[DFT-PBEsol] monoclinic CuAl (C2/m), Ti(Cu) defect, copper site, Wyckoff 2a, monoclinic angle β = 125° (remark: not checked against measurements): formation energy relative to that of Ti's most stable site (extreme Cu-rich limit, where a native defect costs no energy) = 0.91 eV, formation energy relative to that of Ti's most stable site (extreme Al-rich limit, where a native defect costs no energy) = 0.54 eV, formation energy relative to that of Ti's most stable site (chemical potentials midway between their two extremes) = 0.54 eV
[DFT-PBEsol] tetragonal MoSi₂ (I4/mmm), Ti(Si) defect (remark: not checked against measurements): formation energy relative to that of Ti's most stable site (extreme Mo-rich limit, where a native defect costs no energy) = 0.00 eV, formation energy relative to that of Ti's most stable site (extreme Si-rich limit, where a native defect costs no energy) = 5.67 eV, formation energy relative to that of Ti's most stable site (chemical potentials midway between their two extremes) = 1.36 eV